Formula; Functional; C-Si bond length in the transition state (breaking bond) [Å]; ν‡ (magnitude of the imaginary frequency, fixed slab) [1/cm]; net charge on the adsorbate at the saddle point (Bader partitioning) [e]; E_ZPE(TS) − E_ZPE(IS) [eV]
cyclo[C(CH3)(SiCl)CHCHCHCH]* → MeCp* + SiCl* on Si-terminated PtSi(011) (b < a < c); rev-vdW-DF2; 2.87; 115; -0.63; -0.05